DFT results

Hf$_3$ZrC$_4$ in Pm$\bar{3}$m, no. 221, neutral zirconium vacancy (VZr), 32-atom supercell, elemental reference states; r2SCAN+SOC (remark: doubtful: the cell's symmetry or starting geometry may have kept it from a lower structure); E$_f$ 9.34 eV
NbW$_3$S$_3$Se$_5$ in Pm, no. 6, neutral selenium vacancy (VSe) (site 4 of 5), 24-atom supercell, elemental reference states; LAK (remark: doubtful: it includes the strain energy of another functional's geometry); E$_f$ 2.11 eV
TaRuSi in Pnma, no. 62, neutral silicon vacancy (VSi), 24-atom supercell, elemental reference states; r2SCAN meta-GGA; E$_f$ 3.88 eV
SrZrTeO$_6$ in P312, no. 149, neutral interstitial zirconium (Zr$_{i}$), 27-atom supercell, elemental reference states; r2SCAN meta-GGA; E$_f$ -3.89 eV
InCoSb in F-43m, neutral In vacancy, 24-atom cell, from the pure elements; PET-OMat-S (machine-learned potential); E$_f$ 1.08 eV
Y$_2$Ir$_4$CuP$_3$ in P$\bar{4}$m2, no. 115, neutral phosphorus vacancy (VP) (4-fold site), 40-atom supercell, elemental reference states; PET-MAD-S 1.6 (machine-learned potential); E$_f$ 3.00 eV
Sc5Ga2Te in Fmmm, neutral Te vacancy, 32-atom cell, from the pure elements; r2SCAN-L (remark: doubtful: it includes the strain energy of another functional's geometry); E$_f$ 3.90 eV
MgCu$_5$Ga$_2$ in P4/mmm, no. 123, neutral copper-on-gallium antisite defect (CuGa) (8-fold site), 32-atom supercell, elemental reference states; r2SCAN+D3(BJ) (remark: doubtful: it includes the strain energy of another functional's geometry); E$_f$ 0.62 eV
TaSn$_2$SSe$_5$ in P3m1, no. 156, neutral sulfur-on-selenium antisite defect (SSe) (site 2 of 5), 36-atom supercell, elemental reference states; rVV10; E$_f$ -0.35 eV
Zn$_2$STe in Cm, no. 8, neutral sulfur-on-zinc antisite defect (SZn) (site 2 of 6), 36-atom supercell, elemental reference states; r2SCAN meta-GGA; E$_f$ 3.01 eV
Ba$_2$MgAu$_4$Zn$_3$ in P$\bar{4}$m2, no. 115, neutral gold vacancy (VAu) (site 3 of 3), 30-atom supercell, elemental reference states; PET-OMAD-S (machine-learned potential); E$_f$ 1.60 eV
Mg$_2$Cd$_2$SeTe$_3$ in R3m, no. 160, neutral tellurium vacancy (VTe) (site 3 of 3), 32-atom supercell, elemental reference states; PET-OMat-S (machine-learned potential); E$_f$ 2.55 eV
La2Pd4Sb3As in P-4m2, neutral Pd vacancy (site 2 of 3), 30-atom cell, from the pure elements; r2SCAN meta-GGA; E$_f$ 1.12 eV
KBiS$_2$ in P$\bar{3}$m1, no. 164, neutral bismuth-on-sulfur antisite defect (BiS), 36-atom supercell, elemental reference states; MACE-MPA-0+D3(BJ) (machine-learned potential); E$_f$ 2.50 eV
Sb$_4$Se$_3$ in R$\bar{3}$m, no. 166, neutral selenium vacancy (VSe) (3-fold site), supercell size: 28 atoms, chemical potential limit: Se-rich; HSE06+D3(BJ) (remark: doubtful: it includes the strain energy of another functional's geometry); E$_f$ 2.22 eV
Ga3Al4As7 in Imm2, neutral As-on-Al antisite (site 1 of 2), 28-atom cell, from the pure elements; vdW-DF3-opt1 (remark: doubtful: it includes the strain energy of another functional's geometry); E$_f$ 2.40 eV
Ni$_9$SiSb$_2$ in P4/mmm, no. 123, neutral nickel-on-antimony antisite defect (NiSb), 48-atom supercell, elemental reference states; GGA-PBEsol; E$_f$ 0.66 eV
Ga$_2$Al$_2$As$_3$Sb in Cm, no. 8, neutral gallium vacancy (VGa) (site 1 of 4), 48-atom supercell, elemental reference states; DFT-LDA (remark: doubtful: it includes the strain energy of another functional's geometry); E$_f$ 3.52 eV
CaMg$_2$La in Fm$\bar{3}$m, no. 225, neutral magnesium-on-calcium antisite defect (MgCa), 32-atom supercell, elemental reference states; PET-OMat-S (machine-learned potential); E$_f$ 0.17 eV
TaNbCo4 in P-6m2, neutral Nb vacancy, 36-atom cell, from the pure elements; GGA-PBEsol; E$_f$ 2.51 eV
V3MnGa2C2 in P3m1, neutral H interstitial, 32-atom cell, from the pure elements; MS0 (remark: doubtful: it includes the strain energy of another functional's geometry); E$_f$ 0.56 eV
Cs2RuCl2Br4 in I4/mmm, neutral vacant Cl site, 36-atom host supercell, chemical potentials taken from the elemental phases; GGA-PBEsol; E$_f$ 1.72 eV
Y$_4$Ag$_2$InGa in R$\bar{3}$m, no. 166, neutral yttrium vacancy (VY) (14-fold site), 32-atom supercell, elemental reference states; GGA-PBEsol; E$_f$ 2.02 eV
Mg$_2$RhGa in P6$_3$/mmc, no. 194, neutral gallium-on-rhodium antisite defect (GaRh), 32-atom supercell, elemental reference states; MACE-MPA-0 (machine-learned potential); E$_f$ 1.27 eV
Co$_5$Ni$_4$ in I4/mmm, no. 139, neutral cobalt vacancy (VCo) (next to 6 Co and 6 Ni), supercell size: 27 atoms, chemical potential limit: Co-rich; PET-OMat-S (machine-learned potential); E$_f$ 1.71 eV
Sc$_2$AgSi$_2$ in P4/mbm, no. 127, neutral scandium-on-silver antisite defect (ScAg), 30-atom supercell, elemental reference states; r2SCAN meta-GGA; E$_f$ -0.38 eV
Ba3Zn4Ga2 in C2/m, neutral Ga vacancy, 27-atom cell, from the pure elements; HSE06 hybrid DFT (remark: doubtful: it includes the strain energy of another functional's geometry); E$_f$ 0.96 eV
Cd$_2$Hg$_3$STe$_4$ in Cm, no. 8, neutral mercury vacancy (VHg) (site 3 of 3), 30-atom supercell, elemental reference states; WC (remark: doubtful: it includes the strain energy of another functional's geometry); E$_f$ 1.79 eV
MgScNi$_4$ in F$\bar{4}$3m, no. 216, neutral magnesium-on-nickel antisite defect (MgNi), 24-atom supercell, elemental reference states; revTPSS (remark: doubtful: it includes the strain energy of another functional's geometry); E$_f$ 1.15 eV
TiPtTe$_4$ in P$\bar{3}$m1, no. 164, neutral tellurium vacancy (VTe) (next to 3 Pt), 24-atom supercell, elemental reference states; optB88-vdW (remark: doubtful: it includes the strain energy of another functional's geometry); E$_f$ 1.49 eV
Cu$_3$BiO$_4$ in Pm$\bar{3}$n, no. 223, neutral hydrogen interstitial defect (H$_{i}$), 32-atom supercell, elemental reference states; r2SCAN+SOC (remark: doubtful: it includes the strain energy of another functional's geometry); E$_f$ 0.24 eV
ScZrZn$_2$ in Fm$\bar{3}$m, no. 225, neutral zirconium-on-scandium antisite defect (ZrSc), 32-atom supercell, elemental reference states; DFT-LDA (remark: doubtful: it includes the strain energy of another functional's geometry); E$_f$ 0.10 eV